Simulation summary

A two-dimensional crystal of ordered NiSe₁.₅S₀.₅ was studied in rMS-RPBEl, where its electron affinity χ equals 4.8 eV.
A sheet of SnSe5 (C2/m) (1 layer) was studied in rVV10, where its ΔH_f equals 0.0 eV/atom.
Within PBEsol+SOC, calcium-site cobalt (Co(Ca)) in cubic pyrochlore calcium pyrotantalate (substituted fraction x = 1/8) is found to have a net spin magnetic moment per cell of 2.998 Bohr magnetons, a maximum atom-resolved spin moment of 2.504 Bohr magnetons and a maximum absolute site-resolved orbital moment m_orb of 0.208 Bohr magnetons.
Within PBEsol, Al₈C₂S₃O₅ (P1, No. 1) is found to have a CBM effective mass of 0.36 m_e.